Calculations on Zn3Ga2O6 [R3m] (+2% biaxial strain in the (0001) plane) with MACE-MPA-0 (machine-learned potential) yield an elastic strain energy of 7.625 meV atom⁻¹ and an average in-plane normal stress (+ tensile, − compressive) of 5.061 GPa. With PBE, we obtain for Ba2HfZrO6 [Fm-3m] (+1.5% uniaxial deformation along [110]) an elastic strain energy of 2.304 meV atom⁻¹ and a longitudinal stress in uniaxial tension (+) or compression (−) of 3.435 GPa. With LDA, we obtain for WCrSi4 [Cmmm] (-1.6% (001) biaxial strain) (remark: doubtful) an elastic strain energy of 12.14 meV atom⁻¹. With PET-OMat-S (machine-learned potential), we obtain for A15 Zr3Au (+1% (110) biaxial strain) an elastic strain energy of 2.552 meV atom⁻¹ and an average in-plane normal stress (+ tensile, − compressive) of 1.940 GPa. With MACE-MPA-0 (machine-learned potential), we obtain for Ag2In [Cm] (+2.4% biaxial strain in (001), no Poisson relaxation) an elastic strain energy of 8.646 meV atom⁻¹ and an average in-plane normal stress (+ tensile, − compressive) of 2.721 GPa. With PBE+D3(BJ), we obtain for Ga8Se7S [Cm] (sheared by +1.5% between the [100] and [010] axes) an elastic strain energy of 0.585 meV atom⁻¹ and a shearing stress of 0.527 GPa. With MACE-MPA-0 (machine-learned potential), we obtain for HfTiO4 [P2/c] (uniaxial ε_[001] = +1%, ε⊥ = 0) an elastic strain energy of 1.082 meV atom⁻¹ and a longitudinal stress in uniaxial tension (+) or compression (−) of 3.047 GPa. Calculations on a 2D form of Sn2SSe (uniaxial strain of +2.4% parallel to the shortest primitive vector) with SCAN yield an elastic strain energy of 2.861 meV atom⁻¹ and a σ2D (uniaxial, tensile positive) of 0.810 N/m. With MACE-MPA-0 (machine-learned potential), we obtain for CaMgCuS3 [P-6] (+1% uniaxial deformation along [0001]) an elastic strain energy of 0.538 meV atom⁻¹ and a longitudinal stress in uniaxial tension (+) or compression (−) of 0.816 GPa. With PET-OMAD-S (machine-learned potential), we obtain for Cu2Sb [P4/nmm] (+1.5% (001) biaxial strain) an elastic strain energy of 2.510 meV atom⁻¹ and an average in-plane normal stress (+ tensile, − compressive) of 1.627 GPa. With rigid-ion Morse (force field), we obtain for TiSiO4 [Cmmm] (+1.5% biaxial strain in (010), no Poisson relaxation) an elastic strain energy of 9.066 meV atom⁻¹ and an average in-plane normal stress (+ tensile, − compressive) of 9.965 GPa. With r2SCAN, we obtain for LaYAl2O6 [R32] (-1% uniaxial strain along [0001]) an elastic strain energy of 1.330 meV atom⁻¹ and a longitudinal stress in uniaxial tension (+) or compression (−) of -3.805 GPa. Calculations on SnPtS4 [C2/m] (+2% biaxial strain in (100), no Poisson relaxation) with MACE-MPA-0+D3(BJ) (machine-learned potential) yield an elastic strain energy of 11.26 meV atom⁻¹ and an average in-plane normal stress (+ tensile, − compressive) of 4.205 GPa. With PBE, we obtain for Li2HfWO6 [C2] (-1.6% uniaxial deformation along [001]) an elastic strain energy of 1.327 meV atom⁻¹ and a longitudinal stress in uniaxial tension (+) or compression (−) of -1.681 GPa. Calculations on CdZnSi2O6 [R3] (+1.5% uniaxial strain along [1-100]) with PET-OMAD-S (machine-learned potential) yield an elastic strain energy of 1.871 meV atom⁻¹ and a longitudinal stress in uniaxial tension (+) or compression (−) of 4.118 GPa. Calculations on HfZrO4 [Pc] (-3% (001) biaxial strain) with PBEsol yield an elastic strain energy of 31.73 meV atom⁻¹ and an average in-plane normal stress (+ tensile, − compressive) of -15.52 GPa. Calculations on Zn5S3SeTe [Imm2] (-1% (001) biaxial strain) with PET-OMAD-S (machine-learned potential) yield an elastic strain energy of 1.105 meV atom⁻¹ and an average in-plane normal stress (+ tensile, − compressive) of -0.839 GPa. Calculations on AsPN2Cl4 [Cm] (+1.5% uniaxial deformation along [010]) with PBE+D3(BJ) yield an elastic strain energy of 0.060 meV atom⁻¹ and a longitudinal stress in uniaxial tension (+) or compression (−) of 0.179 GPa. With PET-MAD-S 1.6+D3(BJ) (machine-learned potential), we obtain for CsPbI3 [P4/mbm] (-2% (001) biaxial strain) an elastic strain energy of 4.397 meV atom⁻¹ and an average in-plane normal stress (+ tensile, − compressive) of -0.792 GPa. With CHGNet 0.3.0 (machine-learned potential), we obtain for LaLuAl2O6 [R3] (+0.5% (0001) biaxial strain) an elastic strain energy of 0.632 meV atom⁻¹ and an average in-plane normal stress (+ tensile, − compressive) of 1.888 GPa. With PET-OMat-S+D3(BJ) (machine-learned potential), we obtain for Hg2Cd2SeSTe2 [Pmm2] (+1% biaxial strain in the (001) plane) an elastic strain energy of 0.656 meV atom⁻¹ and an average in-plane normal stress (+ tensile, − compressive) of 0.340 GPa. With PBEsol, we obtain for Rb2AgInBr6 [Fm-3m] (+2.4% (001) biaxial strain) an elastic strain energy of 4.698 meV atom⁻¹ and an average in-plane normal stress (+ tensile, − compressive) of 0.958 GPa. With PBEsol, we obtain for FeCoNi [Amm2] (+3% biaxial strain in (001), no Poisson relaxation) (remark: doubtful) an elastic strain energy of 24.79 meV atom⁻¹. With PBEsol, we obtain for SiGe5N8 [R-3m] (+6.75% shear strain between [11-20] and [1-100]) an elastic strain energy of 27.44 meV atom⁻¹ and a shearing stress of 13.30 GPa. Calculations on Zr2WSiO8 [R3m] (+1.5% uniaxial deformation along [0001]) with r2SCAN yield an elastic strain energy of 1.183 meV atom⁻¹ and a longitudinal stress in uniaxial tension (+) or compression (−) of 1.062 GPa. Calculations on BiBr3 [P6322] (-1.5% (0001) biaxial strain) with PET-OMat-S+D3(BJ) (machine-learned potential) yield an elastic strain energy of 1.669 meV atom⁻¹ and an average in-plane normal stress (+ tensile, − compressive) of -0.541 GPa. With PET-OMat-S (machine-learned potential), we obtain for α-Si3N4 (-1% (0001) biaxial strain) an elastic strain energy of 3.165 meV atom⁻¹ and an average in-plane normal stress (+ tensile, − compressive) of -4.765 GPa. Calculations on β-Ga2O3 [C2/m] (+1% biaxial strain in the (001) plane) with GFN1-xTB (tight binding) yield an elastic strain energy of 1.757 meV atom⁻¹ and an average in-plane normal stress (+ tensile, − compressive) of 2.456 GPa. Calculations on sylvanite AuAgTe4 (-3% (100) biaxial strain) with PET-MAD-S 1.6 (machine-learned potential) yield an elastic strain energy of 10.77 meV atom⁻¹ and an average in-plane normal stress (+ tensile, − compressive) of -2.035 GPa. With PET-OMat-S (machine-learned potential), we obtain for high quartz (SiO2) (-2% (0001) biaxial strain) an elastic strain energy of 5.058 meV atom⁻¹ and an average in-plane normal stress (+ tensile, − compressive) of -2.875 GPa. With PET-OMAD-S (machine-learned potential), we obtain for Sr3ZrHfTiO9 [Amm2] (-0.75% (100) biaxial strain) an elastic strain energy of 1.654 meV atom⁻¹ and an average in-plane normal stress (+ tensile, − compressive) of -2.680 GPa. Calculations on a 2D form of InGaSe2 (strained +1.5% along both in-plane axes) with r2SCAN yield an elastic strain energy of 3.562 meV atom⁻¹ and an average in-plane stress σ2D (+ tensile, − compressive) of 1.189 N/m.